With HSE06, we obtain for orthorhombic ZrNi2Si2 (space group Fmmm, No. 69) an electronic density of states near the Fermi level (within about 0.4 eV) of 0.385 states/eV per atom. Calculations on a neutral In_Te center in cubic In7Te (space group Fm-3m, No. 225) (32-atom cell) with r²SCAN+SOC yield an electronic density of states near the Fermi level (within about 0.4 eV) of 0.422 states/eV per atom. Calculations on a neutral V_Si center in tetragonal TaSiTe (space group P4/nmm, No. 129) (24-atom cell) with r²SCAN yield an electronic density of states near the Fermi level (within about 0.4 eV) of 0.483 states/eV per atom. Calculations on a neutral Ag vacancy in PdAgTl2Cl6 (space group Fm-3m) (40-atom cell) with r²SCAN (remark: doubtful) yield an electronic density of states near the Fermi level (within about 0.4 eV) of 0.204 states/eV per atom. Calculations on monoclinic AgSnSiSe4 (space group C2, No. 5) with LDA yield an electronic density of states near the Fermi level (within about 0.4 eV) of 0.350 states/eV per atom. Calculations on VNi2Al3 (space group P4/mmm) with r²SCAN yield an electronic density of states near the Fermi level (within about 0.4 eV) of 0.478 states/eV per atom. Calculations on orthorhombic TaMoS4 (space group Amm2, No. 38) with LDA yield an electronic density of states near the Fermi level (within about 0.4 eV) of 0.351 states/eV per atom. With PBEsol, we obtain for a neutral Sb_In center (site 2 of 4) in orthorhombic In6AsSb5 (space group Amm2, No. 38) (24-atom cell) (remark: doubtful) an electronic density of states near the Fermi level (within about 0.4 eV) of 0.370 states/eV per atom.